DFT results

- Ba-Cu-Ga compound BaCu2Ga5 in Immm, (010) surface, 7.1 Å thick: GGA-PBEsol E_surf 1.03 J m-2
- calcium lanthanum silicide CaLaSi2 in Cmcm, (001) surface, 6.6 Å thick: GGA-PBEsol E_surf 1.06 J m-2
- Ta-Fe-Pt compound TaFe2Pt in I-4m2, (100) surface, 7.4 Å thick: GGA-PBEsol E_surf 2.98 J m-2
- Sr-Cu-Ga compound Sr2CuGa in R3m, (11-20) surface, 6.5 Å thick: PET-MAD-S 1.6 (machine-learned potential) E_surf 0.67 J m-2
- V in Pm-3n, (001) surface, 6.5 Å thick: CHGNet 0.3.0 (machine-learned potential) E_surf 2.21 J m-2 [lab value: V (bcc, Im-3m): mean surface energy 2.5 J/m²]
- Rh-Pd-Ni compound RhPd4Ni4 in I4/mmm, (110) surface, 11.2 Å thick: PET-OMat-S (machine-learned potential) E_surf 1.59 J m-2
- Zn2Al3 in P-3m1, (10-10) surface, 9.7 Å film: LDA (remark: doubtful: it includes the strain energy of another functional's geometry) E_surf 1.06 J m-2
- Sc-Hf-Ir-Co compound ScHfIrCo in F-43m, (110) surface, 4.5 Å thick: GGA-PBEsol E_surf 1.81 J m-2
- Hf-Rh-Pd compound Hf4RhPd in Cmmm, (100) surface, 6.9 Å thick: GGA-PBEsol E_surf 2.08 J m-2
- Mg4Au3Ga in P4/mmm, (110) surface, 11.6 Å film: HSE (remark: doubtful: it includes the strain energy of another functional's geometry) E_surf 0.82 J m-2
- Mg-Sc-Ga compound MgScGa in P63/mmc, (10-10) surface, 16.4 Å thick: SCAN+rVV10 (remark: doubtful: it includes the strain energy of another functional's geometry) E_surf 1.81 J m-2
- Nb-Pd compound NbPd7 in I4/mmm, (100) surface, 7.8 Å thick: GGA-PBEsol E_surf 2.07 J m-2
- Cu5Zn6 in Immm, (001) surface, 11.3 Å film: r²SCAN E_surf 1.29 J m-2
- La-Rh-In compound La2Rh2In3 in C2/m, (100) surface, 9.4 Å thick: HSE (remark: doubtful: it includes the strain energy of another functional's geometry) E_surf 0.93 J m-2
- ordered In0.25Al0.75P0.5Sb0.5 in R3m, (11-20) surface, 8.4 Å thick: vdW-DF2 (remark: doubtful: it includes the strain energy of another functional's geometry) E_surf 0.51 J m-2
- YGeS in P4/nmm, (101) surface, 13.7 Å thick: PET-OMat-S (machine-learned potential) E_surf 0.83 J m-2
- scandium copper germanide Sc2CuGe2 in C2/m, (010) surface, 8.1 Å thick: r²SCAN E_surf 1.69 J m-2
- Mo-Ni compound Mo2Ni in I4/mcm, (101) surface, 9.2 Å thick: r²SCAN E_surf 2.86 J m-2
- LiVSe2 in R3m, (11-20) surface, 6.7 Å film: PET-OMAD-S+D3(BJ) (machine-learned potential) E_surf 1.57 J m-2
- Mg-Zr-Rh-In compound MgZrRhIn in F-43m, (110) surface, 9.3 Å thick: r2SCAN+SOC E_surf 1.48 J m-2
- Rb3O4F in I4/mmm, (100) surface, 10.1 Å thick: LDA E_surf 0.42 J m-2
- Mg-Y-Sc-Al compound MgYScAl in F-43m, (110) surface, 10.0 Å thick: r²SCAN E_surf 1.24 J m-2
- lanthanum nickel silicide LaNi3Si2 in P63/mmc, (10-10) surface, 3.4 Å thick: SevenNet-l3i5 (machine-learned potential) E_surf 1.39 J m-2
- lead cadmium sulfide Pb5CdS6 in P-3m1, (10-10) surface, 7.1 Å thick: HSE E_surf 0.33 J m-2
- ordered InP0.6Sb0.4 in C2, (100) surface, 14.5 Å thick: PET-OMAD-S (machine-learned potential) E_surf 0.71 J m-2
- Mn-Fe-Co compound Mn2Fe2Co3 in Imm2, (100) surface, 6.1 Å thick: MEAM (force field) E_surf 1.98 J m-2
- Zn3SSeTe in Imm2, (100) surface, 4.0 Å thick: HSE E_surf 0.25 J m-2
- Ca-Au-Zn compound CaAuZn2 in Cmcm, (001) surface, 10.2 Å thick: HSEsol (remark: doubtful: it includes the strain energy of another functional's geometry) E_surf 1.00 J m-2
- Fe-Pt compound Fe3Pt in P63/mmc, (0001) surface, 6.4 Å thick: GGA-PBEsol E_surf 2.20 J m-2
- potassium lanthanum sulfide KLaS2 in R-3m, (11-20) surface, 6.4 Å thick: LDA (remark: doubtful: it includes the strain energy of another functional's geometry) E_surf 0.87 J m-2
- Zr-Rh-Ag compound ZrRhAg2 in I4/mmm, (100) surface, 3.8 Å thick: SG4 E_surf 1.82 J m-2
- Ni-Ag-Al compound NiAg2Al5 in R3m, (11-20) surface, 7.1 Å thick: HSE (remark: doubtful: it includes the strain energy of another functional's geometry) E_surf 1.04 J m-2